First-principles data

Crystal & Case & Functional & Remark & Ruthenium solute magnetic moment [μB] \\
\hline
Ru at the interface of a Σ13 (510)[001] symmetric tilt bicrystal of fcc Cu & dopant on Cu site, 3.07 dopant atoms/nm² & DFT (PBEsol) & the functionals differ on the solute's moment & 0.00 \\